Q: What does mBEEF give for rhombohedral PtNi$_{2}$Si$_{4}$ [R$\bar{3}$m] (under 9 GPa pressure)?
A: The average DOS within approximately ±0.2 eV of the Fermi level is 0.245 states/eV per atom.

Q: What does PET-OMAD-S (machine-learned potential) give for monoclinic ordered Y$_{3}$Zn$_{2}$Al$_{0.5}$Ga$_{0.5}$ [C2/m] (remark: without LO-TO splitting)?
A: The ω$_{max}$(Γ) is 252 1/cm.